| compound | symmetry | system | theory | result |
|---|---|---|---|---|
| Ca6ZnAl | No. 12 | neutral zinc self-interstitial, 32-site supercell, all Δμ = 0 relative to the elemental phases | DFT (PBEsol) | E_f 0.19 eV |
| CaI2 | R-3m | sheet, 1 layer | HSE06+D3 | calculated Eg^dir 5.615 eV |